DFT results

single Sb atom adsorbed on Al(100); RPBE (remark: not checked against measurements); adatom adsorption energy E$_{ads}$ (gas-phase atom as zero, negative if bound): -3.216 eV
a single Zr adatom on W(100); RPBE (remark: the same calculation in r2SCAN+rVV10 missed its lab check on metal adatoms); adatom adsorption energy E$_{ads}$ (gas-phase atom as zero, negative if bound): -6.387 eV
single nickel adatom on iridium (111) subjected to 3% in-plane biaxial compression; RPBE (remark: the same calculation in r2SCAN+rVV10 missed its lab check on metal adatoms); adatom adsorption energy E$_{ads}$ (gas-phase atom as zero, negative if bound): -3.471 eV
single Sn atom adsorbed on Au(111); PBEsol (remark: the same calculation in r2SCAN+rVV10 missed its lab check on metal adatoms); adatom adsorption energy E$_{ads}$ (gas-phase atom as zero, negative if bound): -3.897 eV
individual In atom on an uncovered ZrN(100) substrate; r2SCAN+rVV10 (remark: this method missed its lab check on metal adatoms; the program warned about an electronic state); adatom adsorption energy E$_{ads}$ (gas-phase atom as zero, negative if bound): -2.555 eV
single S atom adsorbed on Ag(111); r2SCAN+rVV10 (remark: not checked against measurements); adatom adsorption energy E$_{ads}$ (gas-phase atom as zero, negative if bound): -3.789 eV
single B atom adsorbed on Pd(100); r2SCAN+rVV10 (remark: not checked against measurements; the slab's magnetism may be an artefact); adatom adsorption energy E$_{ads}$ (gas-phase atom as zero, negative if bound): -7.902 eV
adsorbed W monomer on a pseudomorphic Zn double layer on Cu(100); RPBE (remark: the same calculation in r2SCAN+rVV10 missed its lab check on metal adatoms; the adatom is metastable, as it's lower once it enters or rearranges the surface; the adatom is partly embedded, or the surface buckles under it; functionals disagree on its spin; the added element's arrangement is assumed); adatom adsorption energy E$_{ads}$ (gas-phase atom as zero, negative if bound): -3.575 eV
adsorbed Co monomer on a pseudomorphic Al double layer on Ru(0001); r2SCAN+rVV10 (remark: this method missed its lab check on metal adatoms; the adatom is metastable, as it's lower once it enters or rearranges the surface; the added element's arrangement is assumed); adatom adsorption energy E$_{ads}$ (gas-phase atom as zero, negative if bound): -2.886 eV
single Cr atom adsorbed on Rh(111); r2SCAN+rVV10 (remark: this method missed its lab check on metal adatoms; functionals disagree on its spin; the slab's magnetism may be an artefact); adatom adsorption energy E$_{ads}$ (gas-phase atom as zero, negative if bound): -3.236 eV